gaseous [FeCl3]2 was studied in PBE0-D3(BJ) (remark: a ground state's spin is unsure), where its energy of the undecet relative to the singlet equals 5.8 kJ/mol.